Compound & Symmetry & System & Method & Surface energy γ [J/m^2] \\
\hline
Rh3 W1(100) & I4/mmm & film 7.6 angstroms in thickness & MACE-MPA-0 (machine-learned potential) & 2.6 \\